Calculated properties

## carbon (P6$_3$/mmc), graphite-like structure, under pure shear stress on (0001) along [1$\bar{1}$00]
r2SCAN+rVV10 results
smallest carbon–carbon separation at maximum stress between atoms that were neighbours at zero strain: 1.42 angstrom
length of the longest original C–C bond at the stress maximum: 1.42 angstrom